compound & space group & theory & bulk modulus [GPa] \\
\hline
Ni5In2Pb & I4/mmm & DFT-PBEsol & 146 \\